compound & system & method & remark & C-H distance in the transition state (breaking bond) [Å] & magnitude of the transition state's imaginary frequency (rigid slab) [cm-1] & net Bader charge on the adsorbate in the transition state [e] & zero-point correction to the forward barrier [eV] \\
\hline
the reaction CH3C(CH)O* → CH3C(C)O* + H* on Mo(110) & - & rev-vdW-DF2 & - & 1.56 & 885 & -1.47 & -0.12 \\
elementary step CH$_{2}$C(N)CH$_{2}$O* + * → CH$_{2}$C(N)CHO* + H* on Cu(111) & - & rev-vdW-DF2 & - & 1.58 & 842 & -1.27 & -0.20 \\
the reaction CH3CHCH* → CH3CHC* + H* on Al-terminated θ-CuAl2(001) & - & rev-vdW-DF2 & - & 1.67 & 904 & -2.22 & -0.17 \\
reaction RuCp2* → Ru(cyclo[CCHCHCHCH])(Cp)* + H* on Ru(0001) & - & rev-vdW-DF2 & - & 1.50 & 793 & -0.11 & -0.15 \\
the reaction cyclo[C(CH3)CH2CH2CHCH]* → MeCpH* + H* on Ir(111) & MeCpH: 1-methylcyclopentadiene & rev-vdW-DF2 & - & 1.46 & 696 & 0.00 & -0.12 \\
elementary step CH$_{3}$NC(CH$_{3}$)NC* + * → CH$_{2}$NC(CH$_{3}$)NC* + H* on Rh(111) & - & rev-vdW-DF2 & - & 1.51 & 896 & -0.42 & -0.15 \\
H loss from cyclo[C(CHCH$_{2}$)CHCHCHCH]* to the surface, giving cyclo[C(CHCH)CHCHCHCH]* + H*, on Ni(111) & - & rev-vdW-DF2 & - & 1.73 & 808 & -0.67 & -0.15 \\
the reaction CH2CHCH* → CHCHCH* + H* on Si-terminated PtSi(011) (axes b < a < c) & - & rev-vdW-DF2 & the barrier may be too low, as DFT didn't follow the whole path & 1.92 & 370 & -1.48 & -0.17 \\
CH$_{3}$C(C)CH$_{3}$* ⟶ CH$_{3}$C(C)CH$_{2}$* + H* at the Al-terminated (110) facet of γ-phase TiAl & - & rev-vdW-DF2 & - & 1.75 & 815 & -2.27 & -0.16 \\